beta-Si3N4 (space group P63/m), C on Si's site next to P on Si's site, in its lowest form at each charge by r²SCAN (remark: not checked against measurements) -> relaxation volume ΔV_rel of the 0 charge state -7.2 Å3